Task: estimate the r2SCAN result for BaSrBiSbO6 (P-1).
Answer: elastic constant (C11) 210 GPa, elastic constant (C12) 109 GPa, elastic constant (C13) 93.7 GPa, elastic constant (C22) 206 GPa, elastic constant (C23) 77.6 GPa and elastic constant (C33) 222 GPa

Task: estimate the r²SCAN+rVV10 result for Cs2Sn3Se7 (C2/c).
Answer: mean Bader basin volume (Cs) 39.8 Å³, mean Bader basin volume (Sn) 18.9 Å³ and mean Bader basin volume (Se) 39.0 Å³